Within PBE+U, Ba3Cr2O7 in Cmce, No. 64 is found to have a ΔEf of -2.65 eV/atom.

Within PBE, Sr2ZrTiO6 in P4/mmm, No. 123 is found to have a ΔEf of -3.19 eV/atom.

Within PBEsol, pyrophanite (TiMnO3) in R-3, No. 148 (remark: not the ground state) is found to have a ΔEf of -2.47 eV/atom. As measured, it has a formation enthalpy of -1358 kJ/mol (trigonal, 298 K).

Zr3S in R-3c, No. 167 was studied in LDA (remark: doubtful: it includes the strain energy of another functional's geometry), where its ΔEf equals -0.87 eV/atom.